## In3Te4 (P-3m1)
r2SCAN+rVV10 results
volumetric mass density: 5.72 g/cm^3
energy relative to competing phases: 80 meV atom⁻¹
cohesive energy E$_{c}$: 2.91 eV/atom
electronic DOS g(E$_{F}$): 0.56 per eV per atom

## cesium cadmium gold sulfide (CsCdAuS$_{2}$) (Cmme, orthorhombic)
r2SCAN+rVV10 results
volumetric mass density: 6.10 g/cm^3
energy relative to competing phases: -15 meV atom⁻¹
cohesive energy E$_{c}$: 3.29 eV/atom

## GaTaO3 (R-3)
r2SCAN+rVV10 results
volumetric mass density: 6.28 g/cm^3
energy relative to competing phases: 211 meV atom⁻¹
cohesive energy E$_{c}$: 6.30 eV/atom

## neodymium manganese silicide (NdMnSi$_{2}$) (Cmcm, orthorhombic)
r2SCAN+rVV10 results
volumetric mass density: 5.79 g/cm^3
energy relative to competing phases: -10 meV atom⁻¹
electronic DOS g(E$_{F}$): 0.30 per eV per atom

## calcium platinum antimonide (Ca$_{3}$PtSb$_{2}$) (Pnma, orthorhombic)
r2SCAN+rVV10 results
volumetric mass density: 5.66 g/cm^3
energy relative to competing phases: 6 meV atom⁻¹
cohesive energy E$_{c}$: 4.21 eV/atom

## ordered ScSe$_{0.2}$S$_{0.8}$ (R$\bar{3}$m, rhombohedral)
DFT-PBEsol results
volumetric mass density: 4.09 g/cm^3
energy relative to competing phases: 38 meV atom⁻¹
electronic DOS g(E$_{F}$): 0.57 per eV per atom

## Li-Sr-Pd compound Li$_{5}$Sr$_{2}$Pd$_{5}$ (Pmmm, orthorhombic)
MS2 results
volumetric mass density: 5.75 g/cm^3
electronic DOS g(E$_{F}$): 0.28 per eV per atom

## HfZr2Ir (I-42m)
DFT (r2SCAN) results
volumetric mass density: 11.15 g/cm^3
energy relative to competing phases: 33 meV atom⁻¹
cohesive energy E$_{c}$: 6.79 eV/atom
electronic DOS g(E$_{F}$): 0.96 per eV per atom

## Pb$_{16}$Zr$_{12}$Ti$_{3}$OsO$_{48}$ (P1, triclinic)
DFT (r2SCAN) results
volumetric mass density: 8.08 g/cm^3
cohesive energy E$_{c}$: 5.97 eV/atom

## hafnium tin fluoride (HfSn$_{2}$F$_{8}$) (C2/m, monoclinic)
r2SCAN+rVV10 results
volumetric mass density: 5.15 g/cm^3
energy relative to competing phases: 45 meV atom⁻¹
cohesive energy E$_{c}$: 5.05 eV/atom

## CdBe2Te3 (Cc)
r2SCAN+rVV10 results
volumetric mass density: 5.48 g/cm^3
energy relative to competing phases: 30 meV atom⁻¹
cohesive energy E$_{c}$: 3.22 eV/atom

## thorium ruthenium carbide (ThRu$_{3}$C) (Pm$\bar{3}$m, cubic)
r2SCAN+rVV10 results
volumetric mass density: 12.29 g/cm^3
energy relative to competing phases: -47 meV atom⁻¹
cohesive energy E$_{c}$: 7.14 eV/atom
electronic DOS g(E$_{F}$): 0.37 per eV per atom